## CaZn2(AsO4)2 (space group P-1)
r2SCAN + spin-orbit coupling results
r2SCAN band gap with spin-orbit coupling: 3.66 eV

## KBaPSe4 (space group Pnma)
r2SCAN + spin-orbit coupling results
r2SCAN band gap with spin-orbit coupling: 1.48 eV

## cesium yttrium sulfide (CsYS4) (space group P4/nbm)
r2SCAN + spin-orbit coupling results
r2SCAN band gap with spin-orbit coupling: 1.38 eV

## barium gallium selenide (Ba3Ga2Se6) (space group C2/c)
r2SCAN + spin-orbit coupling results
r2SCAN band gap with spin-orbit coupling: 2.36 eV

## CsMg4SbAs2 (space group P4/mmm)
r2SCAN + spin-orbit coupling results
r2SCAN band gap with spin-orbit coupling: 1.25 eV

## PbMgHg2F8 (space group P2/m)
r2SCAN + spin-orbit coupling results
r2SCAN band gap with spin-orbit coupling: 2.76 eV

## NaGaUO5 (space group C2/c)
r2SCAN + spin-orbit coupling results
r2SCAN band gap with spin-orbit coupling: 1.91 eV

## sodium mercury rhenium oxide (NaHgReO4) (space group Cmcm)
r2SCAN + spin-orbit coupling results
r2SCAN band gap with spin-orbit coupling: 2.91 eV

## calcium aluminum phosphide (Ca11AlP9) (space group Iba2)
r2SCAN + spin-orbit coupling results
r2SCAN band gap with spin-orbit coupling: 1.79 eV

## Fr2PoCl6 (space group Fm-3m)
r2SCAN + spin-orbit coupling results
r2SCAN band gap with spin-orbit coupling: 2.51 eV

## silver sulfide (Ag2S3) (space group Fdd2)
r2SCAN + spin-orbit coupling results
r2SCAN band gap with spin-orbit coupling: 1.00 eV

## sodium gallium telluride (NaGaTe2) (space group I4/mcm)
r2SCAN + spin-orbit coupling results
r2SCAN band gap with spin-orbit coupling: 0.42 eV